Q: What does HSE06 give for Zn3Mg3S4Te2 in P3m1, No. 156?
A: The conduction-band effective mass is 0.21 m₀.

Q: What does mBJ+SOC give for AlInSe2 in I-42d, No. 122?
A: The conduction-band effective mass is 0.41 m₀.

Q: What does LDA give for GaHg2NaS4 in I-42m, No. 121 (+2.25% biaxial strain parallel to (001), zero out-of-plane strain)?
A: The conduction-band effective mass is 0.10 m₀.

Q: What does r2SCAN+D3(BJ) give for C6H6S6 in P21/c, No. 14?
A: The conduction-band effective mass is 1.49 m₀.

Q: What does r2SCAN give for Mg2Sn2PbTe5 in I4mm, No. 107?
A: The conduction-band effective mass is 0.26 m₀.

Q: What does HSE06 give for Ag4Cl2IBr in I-4, No. 82?
A: The conduction-band effective mass is 0.29 m₀.

Q: What does r2SCAN+D3(BJ) give for C6H5NO3 in P21/m, No. 11 (under an applied pressure of 2 GPa)?
A: The conduction-band effective mass is 1.68 m₀.

Task: estimate the MS2 result for MgC2 in C2/m, No. 12.
Answer: conduction-band effective mass 0.46 m₀

In experiments on unstrained CdSe (P63mc), the electron mass is 0.13 m_e (mean value).
Q: What does HSE06 give for cadmoselite (CdSe) (applied [0001]–[11-20] shear of +6.75%)?
A: The conduction-band effective mass is 0.11 m₀.

Q: What does r2SCAN+D3(BJ) give for Hf2SnS5Se in P3m1 (+3% biaxial strain in the (0001) plane)?
A: The conduction-band effective mass is 0.61 m₀.

Task: estimate the PBEsol result for VBa2O3H in Immm, No. 71 (remark: doubtful: it relaxed to a cell whose proportions differ from the given one's by over 8%).
Answer: conduction-band effective mass 2.17 m₀

Q: What does MS2 give for HgCa2O2Cl2 in C2/m, No. 12?
A: The conduction-band effective mass is 0.66 m₀.

When unstrained Si (phase not stated) is measured, the electron mass is 0.19 m_e (smallest effective mass).
Q: What does GFN1-xTB (tight binding) give for hexagonal diamond Si in P63/mmc, No. 194 (applied [11-20]–[0001] shear of +0.75%) (remark: doubtful)?
A: The conduction-band effective mass is 0.34 m₀.

Measurements on unstrained ZnS (phase not stated) find an electron mass of 0.28 m_e (at Γ).
Q: What does optB88-vdW give for 4H-ZnS in P63mc (+3.6% shear strain between [0001] and [1-100])?
A: The conduction-band effective mass is 0.16 m₀.

Q: What does PBEsol give for a two-dimensional (2D) nanosheet of Pb2SSe (isotropic in-plane strain of -1.6%) (remark: doubtful)?
A: The conduction-band effective mass is 0.12 m₀.

Q: What does PBEsol give for AuNaSe in Cmme, No. 67?
A: The conduction-band effective mass is 0.29 m₀.

Q: What does WC give for GaLuO3 in Imma, No. 74?
A: The conduction-band effective mass is 0.37 m₀.

Q: What does HSE06+D3(BJ) give for C2H4N4 in Cc, No. 9?
A: The conduction-band effective mass is 8.38 m₀.

Q: What does r2SCAN give for GaY3O6 in Cmc21, No. 36 (+2% biaxial strain parallel to (001), zero out-of-plane strain)?
A: The conduction-band effective mass is 0.46 m₀.

Q: What does PBEsol give for HgZnSSe in P3m1, No. 156 ((10-10) in-plane biaxial strain of -4.5%) (remark: doubtful: the gap is so narrow that the bands may be inverted)?
A: The conduction-band effective mass is 0.05 m₀.

Task: estimate the mBJ result for CdCu2GeSe2Te2 in C2, No. 5.
Answer: conduction-band effective mass 0.11 m₀

Task: estimate the r2SCAN result for MgSn2O3 in Pmn21, No. 31 ((001) in-plane biaxial strain of +1%).
Answer: conduction-band effective mass 0.47 m₀

Q: What does r2SCAN give for Na2Li2TiS2O2 in C2/m?
A: The conduction-band effective mass is 2.26 m₀.

Task: estimate the r2SCAN result for NaLaSeSO8 in P3m1, No. 156 (remark: doubtful).
Answer: conduction-band effective mass 0.96 m₀